PBEsol+U gives AlCrH6 (space group #148) a volume of 8.0 Å³/atom.
r2SCAN meta-GGA gives Mg4Ra2S3Se3 (space group #5) a me* of 0.42 m_0.
AM05 gives AlGaMg4Pd2 (space group #187) an average DOS within approximately ±0.2 eV of the Fermi level of 0.310 states/eV per atom.
AM05 gives CuTiW (space group #129) a volume of 14.2 Å³/atom.